Calculated properties

compound	symmetry	system	method	remark	result	measured
rhombohedral InB2N3	R-3c	sheet, 1 layer thick	PET-OMAD-S (machine-learned potential)	doubtful: it includes the strain energy of another functional's geometry	ΔH_f -0.59 eV/atom	-
orthorhombic Si2CGe	Pmm2	N-on-C substitution (NC), 1/8 substitution	r²SCAN	-	electronic density of states near the Fermi level (within about 0.4 eV) 0.194 states/eV per atom	-
pyrite-type MgF2	-	S-on-F substitution (SF), 1/16 substitution	PBEsol	-	a-axis lattice constant 5.053 Å; average bond length at the dopant site (3 nearest neighbors) 2.330 Å; relative change in mean atomic volume 6.816 %	-
fergusonite YTaO4	C2/c	-	PBE	-	minimum distance between any two atoms 1.878 Å	-
tetragonal MgZnO2	P4/mmm	(110)-oriented surface, 8.5 Å slab	PBE+D3	-	computed energy band gap 1.53 eV	Mg0.5Zn0.5O (alloy): band gap = 4.5 eV (film, metastable solid solution)
rhombohedral Sn2Si5	R3m	neutral Si antisite on the Sn site (SiSn) (site 2 of 4), supercell of 42 atoms	vdW-DF-cx	-	electronic density of states near the Fermi level (within about 0.4 eV) 0.061 states/eV per atom	-
tetragonal Mo2Cr	I4/mmm	-	PBE	-	electronic density of states near the Fermi level (within about 0.2 eV) 0.721 states/eV per atom; average Fermi velocity 5.619 10⁵ m/s	-
Bi2Sb2STeSe4	Pm	sheet, 1 layer	PBE+D3(BJ)	doubtful	ionisation energy 5.72 eV	-
tetragonal PdF4	I41md	-	SevenNet-0 (machine-learned potential)	-	ΔH_f -1.11 eV/atom	-
quartz (SiO2)	P3221	(0001)-oriented surface, 5.4 Å slab	PBEsol+D3	-	electron affinity χ 4.71 eV	SiO2 (amorphous): electron affinity = 0.9 eV (298 K)
Pt3Au2Ag	Amm2	(010) surface, 6.9 Å film	PBEsol	-	electronic density of states near the Fermi level (within about 0.2 eV) 0.701 states/eV per atom	-
hexagonal BP	P63/mmc	sheet, 1 layer thick	HSE06	-	computed energy band gap 1.38 eV	bulk BP (F-43m): band gap = 2.0 eV (298 K)